Computed values

- monoclinic HfO2 (space group P2_1/c), substitutional Lu impurity at the Hf site complexed with a substitutional S impurity at the O site, charge state +1, at the O site coordinated by 3 Hf at 2.04–2.14 Å: r2SCAN meta-GGA O Bader charge (one atom, 1.8 Å from the defect center) -1.19 e, q_Bader(O) for one atom 2.3 Å from the defect center (lower of 2 distinct values at this distance) -1.38 e, partial charge q from Bader analysis of one O atom 2.3 Å away from the defect center, the higher in signed value of 2 types there -1.31 e, ⟨q_Bader⟩ over 2 Hf atoms at 2.6 Å from the defect centre 2.58 e, O Bader charge (one atom, 2.9 Å from the defect center) -1.36 e, mean net Bader charge of 2 oxygen atoms located 3.2 Å from the center of the defect (algebraically lower of 2 site types there) -1.35 e
- hafnon (HfSiO4), substitutional N impurity at the O site complexed with a substitutional Ti impurity at the Hf site, q = -1: r2SCAN meta-GGA ⟨q_Bader⟩ over 2 O atoms at 3.3 Å from the defect centre -1.48 e, Si Bader charge (one atom, 3.4 Å from the defect center) 3.19 e, O Bader charge (one atom, 3.4 Å from the defect center) -1.48 e, ⟨q_Bader⟩ over 2 O atoms at 3.5 Å from the defect centre -1.48 e, Hf Bader charge (one atom, 4.6 Å from the defect center) 2.73 e
- HfZrO4 (space group Pc), Ta on Hf's site next to interstitial O, polar orthorhombic phase, Hf and Zr in alternate (001) planes, charge +1, on the O site with 2 Zr at 2.04 to 2.16 Å and 1 Hf at 2.13 Å: r2SCAN meta-GGA O Bader charge (one atom, 0.9 Å from the defect center) -0.68 e, O Bader charge (one atom, 1.5 Å from the defect center) -0.70 e, O Bader charge (one atom, 1.9 Å from the defect center) -1.33 e, O Bader charge (one atom, 2.0 Å from the defect center) -1.30 e, O Bader charge (one atom, 2.5 Å from the defect center) -1.29 e, O Bader charge (one atom, 2.6 Å from the defect center) -1.25 e
- monoclinic ZrO2, substitutional Ca impurity at the Zr site complexed with a substitutional Cl impurity at the O site, charge state -1, at the O site coordinated by 3 Zr at 2.05–2.16 Å: r2SCAN meta-GGA O Bader charge (one atom, 3.0 Å from the defect center) -1.29 e, ⟨q_Bader⟩ over 2 O atoms at 3.4 Å from the defect centre -1.35 e, ⟨q_Bader⟩ over 2 O atoms at 3.5 Å from the defect centre -1.35 e, O Bader charge (one atom, 3.7 Å from the defect center) -1.31 e, q_Bader(O) for one atom 3.9 Å from the defect center (lower of 2 distinct values at this distance) -1.36 e, partial charge q from Bader analysis of one O atom 3.9 Å away from the defect center, the higher in signed value of 2 types there -1.30 e
- hydroxylated β-Ga2O3(010), with 5.8 terminal OH and 5.8 bridging OH per nm², O atom (in C2H6GaO; bonded to C and Ga, and to Ga of the surface; accepting an H bond from O) of the adsorbed product of the step O-GaMe2* + N2O → O-GaMe(OMe)* + N2 (earlier: GaMe3 binds at O-H and loses Me as CH4), coverage 0.73 per nm²: r²SCAN on r²SCAN+rVV10 geometries (remark: the product may have lower forms) ground-state q_Bader(O) -1.22 e, Bader charge on O in the core-hole state, including the charge of the hole -0.74 e, adsorbate's uptake of Bader electrons in response to core ionisation (overstates the charge transfer) 0.24
- hydroxylated wurtzite ZnO(10-10) with 3.0 terminal OH, 3.0 bridging OH and 3.0 H2O per nm², surface O atom (bonded to Mo of the adsorbate; accepting an H bond from O; 2.0 Å above the adsorbate-free surface's top heavy atom) beside reacted MoF6 (turned into F6MoO (with O from the slab, on Zn)), surface coverage 0.75 nm⁻²: r²SCAN on r²SCAN+rVV10 geometries (remark: other products may be lower; less sure, as electrons probably drifted into a level that the hole pulls down) Bader charge on O in the core-hole state, including the charge of the hole -0.51 e
- bare Co(0001), O atom (in C5MoO5; bonded to C, and to Co of the surface; one of 2 alike) of the adsorbed product of the step Mo(CO)6 → Mo(CO)5* + CO*, coverage 1.19 per nm²: r²SCAN on r²SCAN+rVV10 geometries (remark: the product may have lower forms) ground-state q_Bader(O) -1.14 e, Bader charge on O in the core-hole state, including the charge of the hole -0.77 e, adsorbate's uptake of Bader electrons in response to core ionisation (overstates the charge transfer) 0.89, difference between the highest and lowest initial-state O 1s shifts of like atoms 0.31 eV
- OH-terminated α-cristobalite SiO2(101) bearing 4.9 single Si–OH groups per square nanometer, surface O atom (bonded to H and Si, and to La of the adsorbate; 0.2 Å below the adsorbate-free surface's top heavy atom) beside the adsorbed product of the step O-La(C5H5)2* + O3 → O-La(C5H5)(C5H5O3)* (earlier: LaCp3 binds at O-H and loses Cp as CpH), surface coverage 0.61 nm⁻²: r²SCAN on r²SCAN+rVV10 geometries (remark: the product may have lower forms) ground-state q_Bader(O) -1.50 e, Bader charge on O in the core-hole state, including the charge of the hole -0.89 e